First-principles data

## C13H16Ru (P2_12_12_1), pressure: 2 GPa
r2SCAN+D3(BJ) results
electron effective mass: 3.37 electron masses

## Se1 Ti3 (Cmcm)
r²SCAN results
volume: 16.3 Å³ per atom

## layered perovskite Sr2VO4
PBEsol+DMFT results
largest lasting moment of a d shell in the paramagnet: 0.688 μB
largest instantaneous moment of a d shell: 1.578 μB
mass enhancement of the quasiparticles: 2.097

## Al1 Cr1 Ni6 (P4/mmm), in the CrNi6Sn lattice
r²SCAN results
remark: doubtful: a control may not isolate what it is meant to, or may not be quite as described
largest spin moment on one atom: 2.324 μB